Computed values

[HSE06+D3] triclinic PdS₂Br₆ (P1̄) (remark: doubtful: it relaxed to a cell whose proportions differ from the given one's by over 8%): bulk modulus B = 9 GPa